First-principles data

Crystal	Space group	Case	Theory	Remark	Result
tetragonal Lu₃O₄Br	P4/mmm	-	r2SCAN+D3(BJ)-ATM	-	heat of formation -3.49 eV atom⁻¹
V2Sn	I4/mmm	-	PBEsol+DMFT	-	maximum PM-phase persistent d-shell moment 0.233 Bohr magnetons; largest unscreened (instantaneous) d-shell local moment 1.929 Bohr magnetons; effective mass enhancement 1.355
monoclinic BeCdSn₂SbAs₃	Cm	(001) plane strained biaxially by -1.2%	DFT (r2SCAN)	-	lattice parameter a 8.406 Å; lattice parameter b 8.414 Å; lattice parameter c 7.232 Å; density ρ 5.589 g/cm^3; mean nearest-neighbour (NN) spacing 2.420 Å; minimum first-shell coordination distance d_min of Sb 2.442 Å
tetragonal SrInN	P4/nmm	-	TM	-	heat of formation -0.51 eV atom⁻¹
Ta3VSn4	Amm2	-	DFT (r2SCAN)	-	mean Ta–neighbor distance (13 nearest neighbors) 3.021 Å
trigonal ordered W₀.₇₅Mo₀.₂₅S₁.₂₅Se₀.₇₅	P3m1	-	GFN1-xTB (tight binding)	doubtful: it relaxed to a cell whose proportions differ from the given one's by over 8%	computed Eg (direct) 1.018 eV
orthorhombic Ti₄Pt₃Cu	Pmmm	-	hybrid DFT (HSE06)	-	heat of formation -0.74 eV atom⁻¹
trigonal BaMgAu₂In₂	P3̄m1	-	PET-MAD-S 1.6 (machine-learned potential)	-	heat of formation -0.62 eV atom⁻¹